First-principles data

## Cs2CdF4 (I4/mmm)
hybrid DFT (HSE06) results
theoretical bandgap energy: 6.1 eV